First-principles data

## CuCoSi4 in R-3m, germanium substituting for silicon (Ge_Si) (10-fold site), biaxial ε∥ = +4.5% in (0001) ({111} in cubic indices), 1/16 substitution
PBEsol results
substitution energy E_sub: 0.36 eV

## LaSbTe in P4/nmm, (100) surface, 11.1 Å film
PBEsol results
average DOS within approximately ±0.2 eV of the Fermi level: 0.476 states/eV per atom